Computed values

1. Pb₂Sn₄Te₃Se₃ (C2/m): WC (remark: doubtful: it includes the strain energy of another functional's geometry) mixing energy relative to PbSn₂Te₃ and PbSn₂Se₃ in the Immm structure 16.04 meV atom⁻¹